Simulation summary

- CF2 adsorbate on the clean (111) surface of nickel, intact molecule, surface coverage 1.20 nm^-2: r²SCAN+rVV10 shortest bond from adsorbate C to surface Ni 1.89 Å, largest change in C-F bond length on adsorption 0.057 Å
- CH3N(CH)CH3 adsorbed on Ni-terminated δ-Ni2Si(100) (axes b < a < c): rev-vdW-DF2 shortest bond from adsorbate C to surface Ni 1.85 Å, longest C-N bond length within the adsorbate 1.46 Å